DFT results

Chevrel-phase Mo6BiSe8, neutral Mo vacancy, 30-atom cell by vdW-DF3-opt2 → mean density of states in a window of roughly ±0.4 eV centred on EF 0.406 states/eV per atom